Simulation summary

| compound | symmetry | theory | cell volume per atom [Å3/atom] |
|---|---|---|---|
| PtTiF7 | P-1 | r2SCAN+rVV10 | 13.1 |
| triclinic NiTeSe₅ | No. 1 | r2SCAN+rVV10 | 26.2 |
| tetragonal IrNi₂Cr | No. 123 | r²SCAN | 12.0 |
| tetragonal NiCo₂V₂Ti₉C₁₁ | No. 123 | r²SCAN | 10.2 |
| monoclinic NaSbSe₂ | No. 15 | r2SCAN+rVV10 | 26.4 |
| orthorhombic Cr₃SrSi | No. 59 | r²SCAN | 18.8 |
| triclinic Bi₂AgSbO₆ | No. 2 | r2SCAN+rVV10 | 14.7 |
| trigonal AlCo₃Hf₂ | No. 164 | r²SCAN | 14.4 |